First-principles data

a-InGaZnO4 at a low density of 5.24 g/cm³, O atom (bonded to 2 Ga and 1 Zn; to 1 In, 2 Ga and 1 Zn without the defect; 3.11 Å from the defect) at an O vacancy with one H 4.2 Å away (charge -1; as H on metal; the missing O was bonded to 2 In and 1 Zn; the metals nearest to the vacant site are In at 1.6 Å, In at 1.8 Å, Zn at 2.2 Å, Zn at 2.6 Å and In at 3.4 Å); DFT (r2SCAN) (remark: such values missed their lab check; a learned potential made the glass; metals trap two of the electrons, and in HSE06 such forms are almost never as stable as charge +1); NQCC C_Q for ¹⁷O: 4.29 MHz; electric-field-gradient (EFG) asymmetry η: 0.69